Calculated properties

LiSc2Re (Fm-3m, No. 225) / r²SCAN / volume per atom 17.7 Å^3/atom
(110)-oriented RuB2 surface (Pmmn, No. 59) / r2SCAN+rVV10 / surface formation energy 2.51 J/m2